DFT results

formula, symmetry, case, theory, remark, ²⁷Al CQ [MHz], spin density integrated over the atom's Voronoi cell [electrons]
wurtzite AlN, No. 186, "Mg at the Al position paired with C at the N position (Mg(Al)–C(N)), charge +1, spin 1/2, about C1 symmetry, nucleus: Al with 4 N at 1.87 to 1.99 Å, 3.0 Å from the atom with the most spin", PBEsol on HSE06 geometries, this charge is never the stable one, 8.95, 0.013
α-Al₂O₃, No. 167, "La at the Al position paired with Hf at the Al position (La(Al)–Hf(Al)), charge 0, spin 1/2, about C3 symmetry, nucleus: Al with 6 O at 1.84 to 2.01 Å, 3.57 Å from the atom with the most spin, mean of 3 alike", DD-PBE0 on HSE06 geometries, -, -3.99, 0.001